Computed values

substitutional F on the O site in amorphous Ga-Zn-O (Ga:Zn = 5:1), defect charge +1, fluoride anion with Ga–F bonds of 1.87 Å and 1.90 Å by r2SCAN (remark: a learned potential made the glass) => highest harmonic LVM wavenumber of the defect in a rigid host 502 1/cm, Bader charge on that F atom -0.78 e
Rh(100): cyclo[C(O)CHCHCHCHCH]* → cyclo[CCHCHCHCHCH]* + O* by rev-vdW-DF2 (remark: this method missed its lab check) => ETS − EIS, with the adsorbed reactant as initial state 1.56 eV
AlN (wurtzite), Zn content 16.7% and Hf content 16.7% of cation sites, Al₃₂Zn₈Hf₈N₄₈ SQS (one configuration), (0001) film strained biaxially by -3%, homogeneous +P to -P or reverse switching through the layered hexagonal structure by r2SCAN (remark: not checked against measurements) => ferroelectric switching barrier 517.3 meV per formula unit, energy difference between the reversed and initial states at fixed dopant positions -8.0 meV per formula unit, half of the polarisation reversal 2P_s along the c-axis 136.9 μC/cm2
surface reaction HCl(a) → Cl(a) + H(a) over Si-terminated NbSi₂(101̄2) precovered by Cl at 9.1 per nm², in-plane cell area 1.53 nm² by rev-vdW-DF2 (remark: this method missed its lab check on clean surfaces' barriers; the surface itself rearranges; the layer rearranges into a higher form than its reference, and a lower one may exist; the layer rearranges into a lower form than its reference; the layer has a lower arrangement that the search missed; counts from the reactant's rearranged layer; the search may have missed a lower arrangement of the layer; may include a further rebuilding of the surface) => reverse activation barrier from the separately adsorbed products 1.97 eV
rock-salt magnesium oxide, vacancy–gallium complex (Va_O–Ga_Mg), charge 0, spin 1/2, about C4v symmetry, nucleus: Mg with 5 O at 2.06 to 2.11 Å, 2.86 Å from the atom with the most spin, mean of 4 alike by DD-PBE0 on HSE06 geometries => ²⁵Mg nuclear quadrupole coupling constant 3.90 MHz, spin density integrated over the atom's Voronoi cell 0.052 electrons
alpha-quartz SiO2 [P3221], Ga on Si's site next to interstitial Cu, charge +1, spin 1/2, about C1 symmetry, nucleus: Cu with 4 O at 1.85 to 2.37 Å, part of the defect and with the most spin by DD-PBE0 on HSE06 geometries (remark: transition-metal guests' couplings missed their lab check; much of the isotropic part may be the PAW potential's error; the orbital term is left out, and may be large) => Fermi contact contribution to the ⁶³Cu hyperfine coupling -113 MHz
amorphous In-Ga oxide (In:Ga = 2:1), In atom (bonded to 6 O at 2.17 to 2.45 Å), defect-free, quenched sample 7 by HSE06 on r²SCAN geometries (remark: such values missed their lab check, which had only other elements; a learned potential made the glass; the sign means little, as η is near 1) => ¹¹⁵In quadrupole coupling C_Q (eQV_zz/h) 209 MHz
vacuum-separated Hf₀.₅Zr₀.₅O₂ (001) slab containing 8 cation planes and constructed from the tetragonal structure (space group P42/nmc), hkl relative to a 3.6 Å × 3.6 Å × 5.2 Å cell, alternating Hf and Zr cation planes, each surface covered with 2 H₂O per 26 Å² cell by LDA on r²SCAN+rVV10 geometries (remark: not checked against measurements) => total energy of the corresponding bulk phase relative to the bulk m-phase (P21/c) 84.5 meV per cation